Calculated properties

Cs₃NaMgSe₂I₂ in I4̄m2, #119 / r2SCAN+rVV10 / theoretical density 4.24 g/cc / E_compound − E_competing phases 26 meV atom⁻¹ / atomization energy per atom 3.08 eV per atom
NiO2 in P42/mnm / r2SCAN meta-GGA / theoretical density 5.79 g/cc / atomization energy per atom 4.20 eV per atom / total density of states (TDOS) at EF 0.75 per eV per atom